crystal & space group & method & permittivity at 633 nm (ε1) & permittivity at 633 nm (ε2) \\
\hline
Sc$_2$ZnAl & Fm$\bar{3}$m, cubic & r²SCAN & -1.8 & 26 \\
NiBiAs & P2$_1$/c, monoclinic & r²SCAN & 1.3 & 33 \\
AgGa$_5$Al$_4$ & C2/m, monoclinic & r²SCAN & -31 & 31 \\
Mg$_2$Ni$_3$In$_2$ & R$\bar{3}$m, rhombohedral & r²SCAN & -7.1 & 12 \\
CaYPtSi$_3$ & Imm2, orthorhombic & r²SCAN & 0.87 & 15 \\
Ti$_5$Tc$_4$Cu & P4/mmm, tetragonal & r²SCAN & 10 & 27 \\
Li$_6$PaO$_6$ & R$\bar{3}$m, rhombohedral & r²SCAN & 1.7 & 1.3 \\
Pd4Au2Bi3 & C2/m & r²SCAN & -8.0 & 23 \\
Ti$_2$TaRu & P4/mmm, tetragonal & r²SCAN & 6.0 & 24 \\
SrScZn$_{17}$ & R3m, rhombohedral & r²SCAN & -0.17 & 29 \\
Mg$_3$Pt & P6$_3$/mmc, hexagonal & r²SCAN & -5.8 & 11 \\
SrNiAuGa$_2$ & P4/nmm, tetragonal & r²SCAN & -12 & 15 \\
Ca$_2$NiZn & P2$_1$/m, monoclinic & r²SCAN & -6.1 & 15 \\
CaRhGe$_2$ & Cmcm, orthorhombic & r²SCAN & -2.1 & 10 \\
Pd6GeAs2 & P-62m & r²SCAN & -0.52 & 28 \\
Hf$_2$Pd$_2$Zn$_3$ & C2/m, monoclinic & r²SCAN & -5.7 & 17 \\
RhPdAl$_2$ & P4/mmm, tetragonal & r²SCAN & -4.2 & 7.6 \\
Ba$_2$Pd$_2$As & C2/m, monoclinic & r²SCAN+rVV10 & 5.5 & 9.9 \\
Mg2ZrGa & P4/mmm & r²SCAN & 1.8 & 16 \\
RaMgSi & P4/nmm & r²SCAN & 13 & 21 \\
Sr$_4$NTe$_2$ & I4/mmm, tetragonal & r²SCAN+rVV10 & 3.1 & 0.58 \\
Mg$_2$PdIn$_8$ & P4/mmm, tetragonal & r²SCAN & -36 & 20 \\
BaAuSn$_2$As & Cmcm, orthorhombic & r²SCAN+rVV10 & -0.45 & 18 \\
NbSiSb & P4/nmm, tetragonal & r²SCAN & 20 & 16 \\
BaCu$_3$Te$_3$ & P6$_3$/m, hexagonal & r²SCAN+rVV10 & 6.3 & 1.0 \\
Hf$_2$TaVGe$_2$ & Immm, orthorhombic & r²SCAN & 1.3 & 24 \\
MgGa$_2$Bi & P4/mmm, tetragonal & r²SCAN & -23 & 32 \\
Mg$_4$ZnGa$_3$ & P4/mmm, tetragonal & r²SCAN & -25 & 4.7 \\
YScRuRh & F$\bar{4}$3m, cubic & r²SCAN & -4.0 & 10 \\
Ca$_3$Ni$_6$IrB$_2$ & R$\bar{3}$m, rhombohedral & r²SCAN & -6.1 & 17 \\
ScZr$_4$As$_5$ & Immm, orthorhombic & r²SCAN & 3.9 & 9.2 \\
TiVCAs & P63mc & r²SCAN & -0.16 & 22 \\